Calculated properties

Within SOGGA, the (100) surface of Co4Ni5 in I4/mmm (3.7 Å film) is found to have an electron work function of 4.5 eV.
Within OFR2, C14 Laves phase KAg₂ (remark: doubtful: it includes the strain energy of another functional's geometry) is found to have an E_form of 0.0 eV/atom.
Cr substituting for Mn in Yb2MnSe4 in I41/amd (1 in 4) was studied in AM05 (remark: 4f moments left out), where its density of electronic states g(E) within roughly 0.4 eV on either side of the Fermi level equals 0.176 states/eV per atom, its electron spin polarization in an energy window around EF equals 63.75 %, its M_tot per cell equals 19.01 Bohr magnetons and its maximum spin magnetic moment on a single atom equals 4.160 Bohr magnetons.
The (010) surface plane of MoPt2-type WPt₂ (5.9-Å-thick slab) was studied in HSE, where its electron work function equals 5.0 eV.
trigonal BaTa₂O₆ (barium metatantalate) in P3̄1m, #162 was studied in DFT-LDA, where its theoretical largest energy gap near the Fermi level equals 4.254 eV and its theoretical gap between the highest occupied and lowest unoccupied levels equals 4.254 eV. Experimentally, BaTa2O6 (orthorhombic) has a band gap of 4.1 eV.
The point defect W_Mo in tetragonal MoPt₂Cu in P4/mmm, #123 (substituted fraction x = 1/8) was studied in rVV10 (remark: doubtful: it includes the strain energy of another functional's geometry), where its energy of substitution equals 0.1 eV.
The (100) surface of Co3Ag2Al in C2/m (12.2 Å film) was studied in WC, where its electron work function equals 4.0 eV.
monoclinic ordered In₀.₅Al₀.₅P₀.₅Sb₀.₅ in P2₁/m, #11 was studied in HSE12+SOC, where its density of electronic states g(E) within roughly 0.2 eV on either side of the Fermi level equals 0.229 states/eV per atom.
The (001) surface of CuSnSbSe3 in P21/m (8.7 Å film) was studied in GGA-PBEsol, where its ⟨dNN⟩ equals 2.580 Å, its height difference between the highest and lowest nuclei in the film equals 6.108 Å and its shortest interatomic distance d_min equals 2.460 Å.
Within HSE, the point defect Ti_Sc in tetragonal ScPt₂Si₂ in P4/nmm, #129 (substituted fraction x = 1/8) (remark: doubtful: it includes the strain energy of another functional's geometry) is found to have an energy of substitution of 1.2 eV.
Within GGA-PBEsol, Ti2Pt2Co3Cu in Pm is found to have a volume per atom of 13 Å3/atom.
Within rMS-RPBEl, Cr3Rh4 in I4/mmm is found to have a density of electronic states g(E) within roughly 0.2 eV on either side of the Fermi level of 0.932 states/eV per atom.
Within PBEsol+DMFT, a 2D form of trigonal MnPd₂O₆ in P3̄1m, #162 (2 ML) is found to have a maximum dynamically screened moment of a d shell in the paramagnetic state of 2.938 Bohr magnetons and an instantaneous d-shell moment (maximum over sites) of 3.137 Bohr magnetons.
Within GGA-PBEsol, Pd substituting for Rh in CrIr2Rh in Ama2 (1 in 8) is found to have an energy of substitution of 0.6 eV.
Within PBEsol+U, Mn2CuAs2O8 in P-1 is found to have a maximum spin magnetic moment on a single atom of 4.616 Bohr magnetons.
Si substituting for In (site 1 of 2) in CuZn3InS5 in P1 (1 in 4) was studied in r2SCAN+D3(BJ)-ATM, where its M_tot per cell equals 1 Bohr magnetons and its maximum spin magnetic moment on a single atom equals 0.247 Bohr magnetons.
monoclinic MgCuAgZn₆ in Cm, #8 was studied in PET-OMat-S (machine-learned potential), where its volume per atom equals 15 Å3/atom.
Within DFT-LDA, Mo substituting for P (site 2 of 2) in CaP2N4 in Cc (1 in 8) (remark: doubtful: it includes the strain energy of another functional's geometry) is found to have an energy of substitution of 2.9 eV.
Within HSE, the neutral point defect Va_Ru in tetragonal V₂Ru in I4/mmm, #139 (27-atom supercell) is found to have a density of electronic states g(E) within roughly 0.4 eV on either side of the Fermi level of 0.557 states/eV per atom.
Rb substituting for Ba in Ba2LaRuO6 in P-1 (1 in 6) was studied in HSE (remark: not the ground state; doubtful: differences from other cells or methods may come from unequal k-meshes, smearings or other settings), where its maximum spin magnetic moment on a single atom equals 1.856 Bohr magnetons.
The neutral point defect Hᵢ in hexagonal Al₃N₂As in P6₃mc, #186 (48-atom simulation cell, with respect to the elemental phases) was studied in r2SCAN+SOC, where its E_form equals 0.4 eV.
Vanadium on the Mo site in cubic ordered TaW₀.₅Mo₀.₅ in Fm3̄m, #225 (substituted fraction x = 1/8) was studied in rSCAN, where its density of electronic states g(E) within roughly 0.4 eV on either side of the Fermi level equals 0.791 states/eV per atom.
ZrSSe in P3m1 was studied in r2SCAN+D3(BJ), where its a equals 3.728 Å and its c-axis lattice parameter equals 30.06 Å.
Within r²SCAN, the (010) surface plane of orthorhombic Ta₃O₇F in Cmmm, #65 (16.0-Å-thick slab) is found to have an ionisation energy of 5.8 eV.
The neutral point defect Ti_Cu in cubic TiCo₄Cu in F4̄3m, #216 (24-atom simulation cell, with respect to the elemental phases) was studied in DFT-LDA (remark: doubtful: it includes the strain energy of another functional's geometry), where its E_form equals -1.9 eV.
Within EV93, monoclinic ordered Hg₀.₂₅Zn₀.₇₅S₀.₂₅Se₀.₇₅ in Cm, #8 is found to have a theoretical direct band gap of 1.158 eV.
The neutral point defect v_Te (site 3 of 8) in triclinic Mo₂RuTe₄ in P1, #1 (28-atom simulation cell, with respect to the elemental phases) was studied in GGA-PBEsol, where its E_form equals 2.3 eV.
trigonal BaOsCoO₆ in P312, #149 was studied in r²SCAN, where its net spin moment equals 0.1 μB per atom.
Within DFT-LDA, Sc3C in R-3m is found to have a density of electronic states g(E) within roughly 0.4 eV on either side of the Fermi level of 1.208 states/eV per atom.
Within r2SCAN+D3(BJ), trigonal TiMo₂VS₈ in P3m1, #156 is found to have a density of electronic states g(E) within roughly 0.4 eV on either side of the Fermi level of 0.195 states/eV per atom, an electron spin polarization in an energy window around EF of -19.48 % and a maximum spin magnetic moment on a single atom of 0.981 Bohr magnetons.
The (101̄1) surface plane of trigonal dilithium hexafluorozirconate (12.6-Å-thick slab) was studied in HISS, where its theoretical energy band gap equals 9.8 eV.
As substituting for Si in Zr2Si2TeSe in P4mm (1 in 8) was studied in r2SCAN+rVV10, where its energy of substitution equals -0.2 eV.